First-principles data

With BEEF-vdW, we obtain for FePdAl2 (P4/mmm) (remark: doubtful: it includes the strain energy of another functional's geometry) an E_f of -0.62 eV per atom. With AM05, we obtain for Cu2HgSnSe2S2 (Fmm2) (remark: doubtful: it includes the strain energy of another functional's geometry) an E_f of -0.26 eV per atom. Calculations on Cu2CdGeSe2S2 (Fmm2) with HSE06 (remark: doubtful: it includes the strain energy of another functional's geometry) yield an E_f of -0.49 eV per atom. Calculations on Ba2ZnIn (Fm-3m) with r2SCAN+SOC yield an E_f of -0.34 eV per atom. Calculations on weissbergite (TlSbS2) with r2SCAN yield an E_f of -0.44 eV per atom. Calculations on Ti3TaGa2C2 (P3m1) with MS-B86bl (remark: doubtful: it includes the strain energy of another functional's geometry) yield an E_f of -0.77 eV per atom. With r2SCAN+rVV10, we obtain for Nb14PtSn (Cmmm) an E_f of -0.14 eV per atom. With MACE-MPA-0+D3(BJ) (machine-learned potential), we obtain for Sc4In3N7 (R3) an E_f of -1.14 eV per atom. Calculations on TaPdTe2 (P21/c) with LDA (remark: doubtful: it includes the strain energy of another functional's geometry) yield an E_f of -0.30 eV per atom. Calculations on MgCdZnSe3 (P63mc) with GAM (remark: doubtful: it includes the strain energy of another functional's geometry) yield an E_f of -0.59 eV per atom. With r2SCAN, we obtain for Pd2CuSn4 (R-3m) an E_f of -0.27 eV per atom. Calculations on Na2TiTeO6 (R3) with LDA (remark: doubtful: it includes the strain energy of another functional's geometry) yield an E_f of -2.27 eV per atom.